Compound & Symmetry & System & Theory & Remark & IP [eV] \\
\hline
RaTe & - & (110) film, about 13 Å thick, with Ba for the outermost Ra & r2SCAN meta-GGA & - & 4.04 \\
orthorhombic TlO₄Cl & Pnma, orthorhombic & (0 1 0) face, 8.6 Å slab & r2SCAN meta-GGA & - & 7.56 \\
Sc2MoO6 & P42/mnm & (001) surface, 4.6 Å film & HISS & - & 5.77 \\
ordered Mg₀.₂₅Cd₀.₅Hg₀.₂₅Te & - & (11-20) slab, ~9 Å thick, outermost Te replaced by Se & DFT-LDA & - & 5.67 \\
monoclinic SnHfS₄ & P2₁/m, monoclinic & atomically thin sheet, number of layers: 1 & HSE12 & - & 7.42 \\
SrGeF & R-3m & (11-20) surface, 8.1 Å film & DFT (PBEsol) & - & 3.30 \\
monoclinic zirconium trisulfide & P2₁/m, monoclinic & atomically thin sheet, number of layers: 2 & DFT-LDA & - & 6.11 \\
orthorhombic TiBa₂S₃Se & Immm, orthorhombic & (0 1 0) face, 9.8 Å slab & HISS & - & 5.12 \\
monoclinic ordered Mg₀.₅Cd₀.₅S₀.₇₅Se₀.₂₅ & Cm, monoclinic & (0 1 0) face, 4.1 Å slab & r2SCAN meta-GGA & - & 6.53 \\
Ga2BN3 & Imm2 & (100) surface, 5.9 Å film & r²SCAN+rVV10 & - & 5.65 \\
α-lead dioxide & Pbcn, orthorhombic & (0 1 0) face, 14.8 Å slab & DFT (PBEsol) & - & 7.31 \\
monoclinic ordered Sb₂SSe₀.₅Te₁.₅ & Cm, monoclinic & atomically thin sheet, number of layers: 1 & PBEsol+D3(BJ) & doubtful & 6.00 \\